First-principles data

## Ge5SiN8 (I-4)
DFT (PBEsol) results
remark: doubtful
directional harmonic mean hole mass ⟨1/mh*⟩⁻¹: 1.419 mₑ

## ZrHf2S3Se3 (P3m1), +1.5% equibiaxial strain in (0001)
rev-vdW-DF2 results
directional harmonic mean hole mass ⟨1/mh*⟩⁻¹: 0.258 mₑ
total energy per atom referenced to zero strain: 4.612 meV/atom
average in-plane normal stress (+ tensile, − compressive): 2.127 GPa